First-principles data

- amorphous InGaZnO4, 96 O atoms, defect-free, quenched sample 2: r2SCAN with semicore states (remark: such values missed their lab check; a learned potential made the glass) average magnitude of the ¹⁷O quadrupole coupling constant C_Q over all O atoms 3.68 MHz, mean abs(C_Q) of ¹⁷O (50 sites, O–metal CN = 3) 4.69 MHz, mean abs(C_Q) of ¹⁷O (45 sites, O–metal CN = 4) 2.58 MHz